With GGA-PBEsol, we obtain for Hg2Zn2Se3Te [No. 115] a shear modulus (Hill average) of 16.93 GPa, a Young's modulus (Hill average) of 46.03 GPa, an elastic constant C11 of 82.88 GPa, an elastic constant C12 of 33.49 GPa, an elastic constant C13 of 46.91 GPa and an elastic constant C33 of 69.93 GPa.

With MACE-MPA-0 (machine-learned potential), we obtain for In5AlAs2Sb4 [No. 156] a shear modulus (Hill average) of 18.70 GPa, a Young's modulus (Hill average) of 49.23 GPa, an elastic constant C11 of 75.63 GPa, an elastic constant C12 of 32.21 GPa, an elastic constant C13 of 26.39 GPa and an elastic constant C33 of 80.43 GPa.

With GGA-PBEsol, we obtain for InGa5P5As [No. 156] a lowest optical phonon at the zone centre (negative if imaginary) of 41.85 cm⁻¹.

With rSCAN, we obtain for La2Pd3Ge (lanthanum palladium germanide) [No. 166] (remark: doubtful: it includes the strain energy of another functional's geometry) a formation energy of -0.82 eV/atom.

Calculations on Y2Na2S2TeSe [No. 38] with r²SCAN yield a volume of 25.2 Å³/atom.

With DSH, we obtain for B4PAsSb2 [R3m] (-0.5% uniaxial strain along [11-20]) a computed band gap of 1.02 eV.

Calculations on AuRhF4 [Cmmm] with HSE06+D3(BJ) yield a computed smallest direct gap of 1.806 eV.

With r²SCAN, we obtain for ZrMoN (zirconium molybdenum nitride) [No. 129] a volume of 13.5 Å³/atom.